Crystal, Symmetry, Case, Functional, Remark, Result
SiHCl3 adsorbed on Si-terminated Mo3Si(110) precovered with 7.4 Br per nm², -, 1.35 nm² cell, r2SCAN+rVV10//rev-vdW-DF2, the same calculation in rev-vdW-DF2 missed its lab check on clean surfaces, "surface binding energy of the adsorbate, E_b (negative if bound) -0.35 eV"
excess Mn atom dissolved in porous OSG (SiCOH) at two methyl groups per three Si, -, "in charge state +1, E_F = (E_VBM + E_CBM)/2, averaged over the most favourable site per cell", HSE06 on r2SCAN geometries, not checked against measurements; the glass is a bond-switching model, incorporation energy relative to an isolated Mn atom -0.87 eV
reaction Si2H6* + F* → SiH3SiH2* + HF* on Si-terminated IrSi(011) (axes b < a < c) precovered with 5.1 F per nm², -, 1.57 nm² of surface per periodic cell, harmonic transition-state theory on r2SCAN+rVV10//rev-vdW-DF2, "the same calculation in rev-vdW-DF2 missed its lab check on clean surfaces' barriers; a bond is so stretched that an adsorbate may be little more than its pieces; the barrier may be too high, as the path starts above the reactants' lowest state; the saddle has no imaginary mode on a rigid slab; DFT didn't follow the whole path", "log10 of the reverse rate coefficient in s⁻¹ per surface site at 300 °C, for unit coverages of the reacting species -8.6"
tetragonal Os2Al3, No. 139, "free-standing (001) slab, 2.12 nm thick,, 15 atomic layers, Al termination top and bottom, bulk-truncated d_12(Al–Os) = 1.26 Å, 300 K, I ∥ [010], site-projected within atomic spheres", DFT (r2SCAN), -, fraction of the ballistic conductance carried by layer 7 from the top (Os) 17.4 %; fraction of the ballistic conductance carried by layer 8 from the top (Al) 0.7 %
(101) face of α-cristobalite SiO2 carrying 4.9 NH2 per nm², -, "etch step (*O)3Si(OH) + H2O(g) + H2O(g) → (*O)2Si(OH)2 + *OH + H2O(g) (H2O breaking the Si-O back bond, with a second H2O as the proton's relay), computational cell spanning 1.63 nm² in the surface plane", r2SCAN+rVV10, "the surface is metastable, as it has a lower form", "highest occupied energy level of the slab relative to vacuum after the reaction step and removal of any gaseous product -5.92 eV; E_LUMO − E_vac of the slab (after the step, any gaseous product desorbed) -0.55 eV; outward dipole difference per cell, μ_final − μ_initial, between the surfaces after and before the step, with any gaseous product desorbed 0.22 e Å"
"elementary step CH3CH2OH* ⟶ CH2CH2OH* + H* on a Ru(0001) surface precovered with 2,3-dimethylbutadiene at 1.3 nm⁻²", -, "1.59 nm² cell, dmbd: 2,3-dimethylbutadiene", harmonic transition-state theory on RPBE//rev-vdW-DF2, any barrier to entering the layer is left out, "common logarithm of the reaction probability per surface collision from the gas phase at 300 °C, layer blocking not included -13.1"
pristine Rh(111), -, "ordered monolayer of the thiol C12H23F3S (R-SH → RS* + ½ H2, R = 12,12,12-trifluorododecyl), 4.02 molecules/nm², 1 per cell", rev-vdW-DF2, -, "number of gauche dihedrals in the tail chains 0 per cell; average number of bonds between adsorbate and surface, N_b 3 per molecule; mean bonding distance between sulfur in the molecule and rhodium in the surface 2.50 angstrom"
HfZrO4, No. 65, "substitutional Co on the Hf site, Δμ_i = 0 for all elements, relative to the elemental phases", rev-vdW-DF2 with HSE06 band edges, not checked against measurements, defect formation energy at mid-gap 8.38 eV; preferred defect charge q with the electron chemical potential at mid-gap -2 e
the reaction (Cp)* → cyclo[CCHCHCHCH]* + H* on Cu(111), -, -, RPBE//rev-vdW-DF2, not checked against measurements, "surface reaction energy ΔE, each adsorbate in its own cell 1.20 eV"
W–O bond cleavage in WO2(OH)-OWO2OH (a cluster model of WO3) by HF in aqueous solution, -, "1 further explicit water, [etchant] = 1 M, path with the metal binding the incoming group first", ωB97M-V/SMD//B3LYP-D4, "this method missed its lab check; the vibrations don't confirm a saddle; the metal has fewer neighbors than in many solids, so may react far more easily than its film; the metal may hold too few waters; ωB97M-V's barriers on metals are below measured ones; forms with a further bridge, which can be much lower, were left out", gas-phase electronic contribution to the activation free energy at 25 °C 40.4 kJ/mol; continuum solvation correction ΔΔG_solv to the free-energy barrier at 25 °C 9.2 kJ/mol; ZPE correction to the activation free energy at 25 °C -2.2 kJ/mol; thermal correction to ΔH‡ at 25 °C (ZPE not included) -3.0 kJ/mol; −TΔS‡ at 25 °C 5.7 kJ/mol
"H-saturated Si(100)-2×1 (two H per dimer, one on each Si)", -, "band of the Mo-N stretch of N bonded to two C and Mo (mixed with the skeletal bend at Mo bonded to three N and Si; symmetric N-C stretch of CH3 bonded to N; one mode per cell) at the reacting site after the step Si-H* + Mo(NtBu)2(NMe2)2 → Si-Mo(NtBu)2(NMe2)* + HNMe2, cell covering 1.2 square nanometres", rev-vdW-DF2, the product may have lower forms, avg. bond length (stretching bonds) 1.958 angstrom
monoclinic ZrO2, -, "Si–Cl defect pair (Si_Zr–Cl_O), net charge +1, at the O lattice position having 3 Zr atoms 2.05 to 2.16 Å away", DFT (r2SCAN), such values missed their lab check, "oxygen 1s initial-state core-level shift (CLS) in binding energy with respect to the pristine crystal, for the one atom with the lower value among 2 inequivalent types 2.0 Å from the center of the defect 0.27 eV; initial-state chemical shift of the oxygen 1s binding energy, referenced to the perfect lattice, for the atom with the higher value of 2 distinct kinds lying 2.0 Å from the centre of the defect 0.35 eV; initial-state O 1s BE shift vs. pristine bulk (one atom, 2.1 Å from defect center) 0.12 eV; initial-state O 1s BE shift vs. pristine bulk (one atom, 2.2 Å from defect center) 0.10 eV; initial-state O 1s BE shift vs. pristine bulk (one atom, 2.8 Å from defect center) -0.46 eV; initial-state O 1s BE shift vs. pristine bulk (one atom, 2.9 Å from defect center) 0.59 eV"